DFT results

trigonal InGeGaTe3 [P3m1, No. 156]; MS1; D(E) averaged from about 0.2 eV below to about 0.2 eV above E_F 0.408 states/eV per atom
rhombohedral HfTa2NbC4 [R3m, No. 160], Pb_Hf, 1 of 4 replaced; r2SCAN; a 3.194 angstrom; lattice constant c 31.68 angstrom; average bond length at the dopant site (6 nearest neighbors) 2.395 angstrom; atomic volume change ΔΩ/Ω_0 1.826 %
monoclinic Fe2Pd8Sb(1 0 0) surface [C2/m, No. 12], 6.7 Å thin film; HSE06; D(E) averaged from about 0.2 eV below to about 0.2 eV above E_F 0.337 states/eV per atom; maximum site-projected spin moment 3.628 Bohr magnetons
tetragonal IrRh4(1 1 0) surface [I4/m, No. 87], 8.5 Å thin film; r2SCAN+D3(BJ)-ATM; work function Φ 4.6 eV
tetragonal AuCu4(1 1 0) surface [I4/mmm, No. 139], 7.7 Å thin film; MS0; work function Φ 4.8 eV
monoclinic NaPS3 [P2_1/m, No. 11], Cl_S (site 1 of 5), 1 of 24 replaced; r2SCAN; calculated width of the largest electronic gap close to E_F 0.895 eV; calculated HOMO-LUMO energy gap ΔE_HL 0.895 eV
GdCoC [P42/mmc], Y substituting for Gd, 25% Y; HSE06; D(E) averaged from about 0.4 eV below to about 0.4 eV above E_F 0.319 states/eV per atom; spin polarization near the Fermi level -32.68 %; total spin magnetic moment of the cell 28.66 Bohr magnetons; maximum site-projected spin moment 6.978 Bohr magnetons
monoclinic GeSiN2O(0 1 0) surface [Cc, No. 9], 5.6 Å thin film; HSE06; surface formation energy 2.0 J/m²
hexagonal PdNi5(10-10) surface [P-62m, No. 189], 3.8 Å thin film; PBEsol; D(E) averaged from about 0.2 eV below to about 0.2 eV above E_F 1.595 states/eV per atom; spin polarization near the Fermi level -78.02 %; maximum site-projected spin moment 0.819 Bohr magnetons
W3VS5Se3 [Pm], neutral W-on-Se antisite (site 3 of 3), 24-atom cell, from the pure elements; rev-vdW-DF2 (remark: doubtful: it includes the strain energy of another functional's geometry); formation energy E_f 4.1 eV
Zn4SSe2Te [R3m], (11-20) surface, 4.0 Å film; vdW-DF3-opt2; ionization energy 5.9 eV
monoclinic Hf5NbIn2 [C2/m, No. 12], Zn_In, 1 of 8 replaced; r2SCAN; D(E) averaged from about 0.4 eV below to about 0.4 eV above E_F 0.837 states/eV per atom